Simulation summary

- tetragonal NbW$_{2}$Mo$_{2}$ in I4mm, tetragonal, neutral tungsten vacancy (8-fold site), 25-atom cell, μ$_{i}$ = μ$_{i}$(pure element): MACE-MPA-0 (machine-learned potential) E$_{f}$ 3.6 eV
- cubic BaReO$_{3}$ in Pm-3m, cubic, bismuth-for-rhenium substitution, 14.3% Bi doping: r²SCAN N(E) within ~0.4 eV of E$_{F}$ 0.453 states/eV per atom
- MgAl2H8 in P-3m1: r2SCAN+D3(BJ) volume per atom 12 Å³ per atom
- orthorhombic Cu$_{2}$SO$_{4}$ in Fddd, orthorhombic: r2SCAN+D4 electron effective mass m* 0.83 m₀
- rhombohedral GaAl$_{3}$O$_{6}$ in R3, rhombohedral, germanium-for-aluminum substitution (site 2 of 3), 1 in every 12 substituted: PBE unit cell dimension a 4.905 Å, lattice constant c 13.36 Å, doped-site bond distance d$_{avg}$, averaged over the 6 nearest neighbours 2.088 Å, volumetric strain based on volume per atom 2.251 %
- tetragonal Ca$_{2}$TeSe in P4/mmm, tetragonal: GW (G0W0@PBE) calculated E$_{gap}$ 3.0 eV
- (001) monoclinic Ni$_{2}$Cu$_{3}$ surface in C2/m, monoclinic, thickness t = 3.9 Å: PBEsol surface energy σ 2.7 J m-2
- L12 YAl$_{3}$: PET-MAD-S 1.6 (machine-learned potential) volume per atom 19 Å³ per atom